Simulation summary

At the PBEsol level, CaMgRa2Se4 in P2/m (in the Ba2MgCaSe4 lattice) shows a lowest zone-center optical phonon frequency (negative if imaginary) of 42.90 cm⁻¹, an average electronic part of the relative permittivity of 6.347 and a polarization-averaged long-wavelength refractive index of 2.519.